First-principles data

[r2SCAN+rVV10] shorted capacitor of monoclinic (P21/c) ZrO2 (001) between Ni(001) electrodes, 8 cation planes thick, clamped to the polar phase's lattice, twofold axis a along the polar phase's long axis, fcc Ni strained to fit the film, abrupt single-domain model (remark: not checked against measurements): energy difference ΔE with respect to the equivalent polar-film capacitor = -44 meV per formula unit, contribution of both interfaces and the field to the energy difference from the polar capacitor = -0.14 J m⁻²
[r2SCAN+rVV10] HfO2(100) thin-film capacitor (tetragonal P42/nmc polymorph) with Ta-terminated TaN(111) electrodes at zero bias (short circuit), 8 cation planes thick, clamped to the polar phase's lattice, pseudocubic indices, fourfold axis in the plane along the polar phase's long axis, rock-salt TaN strained to fit the film, abrupt single-domain model (remark: not checked against measurements; an electrode reconstructed; an electrode reconstructed in the reference capacitor): energy difference ΔE with respect to the equivalent polar-film capacitor = 116 meV per formula unit, contribution of both interfaces and the field to the energy difference from the polar capacitor = 0.25 J m⁻²